DFT results

1. Mn5Pt3Ni2 (space group P4/mmm): DFT (PBE) calculated band gap 0.00 eV
2. CaTiO2S (space group P4/mmm): GW (G₀W₀@PBE) calculated band gap 1.75 eV
3. Pb2TiSnO6 (space group Pmm2): PBE0 calculated band gap 4.13 eV
4. HgZnO2 (space group P3m1): PBE0 (remark: doubtful: the run may have ended in a false, metastable or unconverged electronic or spin state) calculated band gap 0.49 eV